DFT results

Calculations on the reaction MoCp(CO)2(NO)* → Mo(cyclo[CCHCHCHCH])(CO)2(NO)* + H* on Mo(110) precovered with 4.6 H per nm² (cell cross-section 1.75 nm^2) with rev-vdW-DF2 (remark: the barrier may be too high, as the path starts above the reactants' lowest state) yield a C-H bond length in the transition state (breaking bond) of 1.49 Å, a transition-state imaginary-mode wavenumber with immobile slab atoms, sign dropped of 1033 cm-1, a net Bader charge of the adsorbate at the transition state of -2.51 e and a ΔZPE‡ (forward) of -0.19 eV.